Simulation summary

Q: What does r²SCAN+rVV10 give for a C$_{\mathrm{Mo}}$ center in 2H-molybdenum(IV) selenide (remark: this charge state isn't settled)?
A: The r$_{min}$(C–Se), charge state q = 0 is 1.94 Å and the distance of the C atom from the lattice site, charge 0 is 1.27 Å.